TiNb₂Si₆ in C222 by PET-OMat-S (machine-learned potential) -> lowest optical phonon at the zone centre (negative if imaginary) 133.8 cm⁻¹
Y4Ir2Pd in R-3m by PET-MAD-S 1.6 (machine-learned potential) -> lowest optical phonon at the zone centre (negative if imaginary) 70.98 cm⁻¹
In₃GaPSb₃ in R3m by MACE-MPA-0 (machine-learned potential) -> lowest optical phonon at the zone centre (negative if imaginary) 29.53 cm⁻¹
FeCoNi₃ in R3m by MEAM (force field) -> lowest optical phonon at the zone centre (negative if imaginary) 84.11 cm⁻¹
Ru4Ni in Immm by GGA-PBEsol -> lowest optical phonon at the zone centre (negative if imaginary) 119.2 cm⁻¹
Fe₂CoNi₃ in P3̄m1 by MACE-MPA-0 (machine-learned potential) -> lowest optical phonon at the zone centre (negative if imaginary) 66.41 cm⁻¹
GaAlB2P4 in Cm by PET-OMat-S (machine-learned potential) -> lowest optical phonon at the zone centre (negative if imaginary) 102.0 cm⁻¹
ScCoPdAl in F4̄3m by GGA-PBEsol -> lowest optical phonon at the zone centre (negative if imaginary) 153.7 cm⁻¹
CdZn4O5 in I-4 by MACE-MPA-0 (machine-learned potential) -> lowest optical phonon at the zone centre (negative if imaginary) 99.78 cm⁻¹
MgLa2Y in I-4m2 by GGA-PBEsol -> lowest optical phonon at the zone centre (negative if imaginary) 46.58 cm⁻¹
BaY2Ag3 in P4/mmm by PET-OMat-S (machine-learned potential) -> lowest optical phonon at the zone centre (negative if imaginary) 44.41 cm⁻¹
Ca₂Mg₃Au₂Ga in Cm by GGA-PBEsol -> lowest optical phonon at the zone centre (negative if imaginary) 59.09 cm⁻¹